{"compound": "Si2H6* → 2 SiH3* on Si-terminated NiSi2(111)", "method": "harmonic transition-state theory on RPBE//rev-vdW-DF2", "remark": "a lower path, on which other bonds change too, may exist; the reactant is unbound in this method, so this means little", "log₁₀ of the forward rate constant kf (s⁻¹) at 200 °C": 0.8, "log₁₀ of the forward rate constant kf (s⁻¹) at 300 °C": 2.7, "log₁₀ of the forward rate constant kf (s⁻¹) at 400 °C": 4.1}
{"compound": "β-Si3N4", "system": "hafnium replacing silicon, total spin moment of 0 μB in the 0 charge state and 1 μB in the -1 charge state", "method": "DD-r2SCAN", "remark": "such barriers missed their lab check, and real ones can be far lower", "classical electron trapping barrier from configuration-coordinate potential energy curves, defect charge 0 before capture [eV]": 0.26, "ΔEb for e⁻ capture (Marcus), initial charge state 0 [eV]": 0.09}